{"compound": "amorphous mixed oxide of indium, gallium and zinc in the atomic proportions 5:1:3", "system": "O atom (neighbours Zn at 1.96 Å (which has 4 O), Zn at 1.98 Å (4 O), In at 2.16 Å (5 O), In at 2.28 Å (6 O)), defect-free, melt-quenched sample 3, broadened by 1 eV, energy scale aligned to the experimental peak of ZnO", "method": "LAK with a full core hole on r2SCAN geometries", "remark": "such values missed their lab check; a learned potential made the glass", "onset energy of the oxygen K-edge NEXAFS spectrum at the 0.25 Mb level [eV]": 531.92, "spectral centroid E_c of the oxygen K-edge absorption in the range 528 to 548 eV [eV]": 538.26, "X-ray absorption peak energy E_p (O K edge, 1st of 2 peaks) [eV]": 533.8, "E_peak (O K-edge XAS, 2nd of 2 peaks) [eV]": 537.2}
{"compound": "InGaZnO4 in the amorphous state", "system": "O atom (of a hydroxyl; neighbours Ga at 2.11 Å (which has 5 O), Zn at 2.11 Å (6 O), In at 2.19 Å (5 O); H at 0.969 Å; 0.97 Å from the defect) at interstitial H (charge +1; as a hydroxyl; nearest metals Ga at 2.6 Å, In at 2.6 Å, Zn at 2.6 Å, Zn at 2.9 Å and Ga at 3.2 Å), 1 eV broadening applied, energy calibrant: measured ZnO peak", "method": "r2SCAN with a full core hole", "remark": "such values missed their lab check; a learned potential made the glass; includes a lasting rearrangement of the glass", "onset energy of the oxygen K-edge NEXAFS spectrum at the 0.25 Mb level [eV]": 533.79, "spectral centroid E_c of the oxygen K-edge absorption in the range 528 to 548 eV [eV]": 539.53, "X-ray absorption peak energy E_p (O K edge, 1st of 2 peaks) [eV]": 535.8, "E_peak (O K-edge XAS, 2nd of 2 peaks) [eV]": 541.9}
{"compound": "amorphous mixed oxide of indium, gallium and zinc in the atomic proportions 2:1:1", "system": "O atom (neighbours Zn at 1.99 Å (which has 4 O), Ga at 2.03 Å (5 O), In at 2.13 Å (5 O), In at 2.15 Å (5 O)), defect-free, melt-quenched sample 1, broadened by 1 eV, energy scale aligned to the experimental peak of ZnO", "method": "r2SCAN with half a core hole", "remark": "such values missed their lab check; a learned potential made the glass", "onset energy of the oxygen K-edge NEXAFS spectrum at the 0.25 Mb level [eV]": 531.99, "spectral centroid E_c of the oxygen K-edge absorption in the range 528 to 548 eV [eV]": 538.75, "X-ray absorption peak energy E_p (O K edge, 1st of 4 peaks) [eV]": 534.6, "E_peak (O K-edge XAS, 2nd of 4 peaks) [eV]": 539.1, "O K-edge absorption peak energy (3rd of 4 peaks) [eV]": 541.4, "energy of the 4th of 4 peaks in the oxygen K-edge X-ray absorption spectrum [eV]": 546.5}
{"compound": "amorphous mixed oxide of indium, gallium and zinc in the atomic proportions 1:1:2", "system": "O atom (neighbours Zn at 1.90 Å (which has 3 O), Zn at 1.98 Å (4 O), Zn at 2.00 Å (4 O), In at 2.24 Å (6 O); 2.55 Å from the defect) at an O vacancy (charge +2; the missing O was bonded to 2 In and 2 Zn; nearest metals Zn at 2.1 Å, In at 2.1 Å, In at 2.5 Å, Zn at 2.7 Å and Zn at 3.3 Å), 1 eV broadening applied, energy calibrant: measured ZnO peak", "method": "r2SCAN with half a core hole", "remark": "such values missed their lab check; a learned potential made the glass", "onset energy of the oxygen K-edge NEXAFS spectrum at the 0.25 Mb level [eV]": 531.49, "spectral centroid E_c of the oxygen K-edge absorption in the range 528 to 548 eV [eV]": 538.89, "X-ray absorption peak energy E_p (O K edge, 1st of 3 peaks) [eV]": 535.2, "E_peak (O K-edge XAS, 2nd of 3 peaks) [eV]": 538.4, "O K-edge absorption peak energy (3rd of 3 peaks) [eV]": 545.3}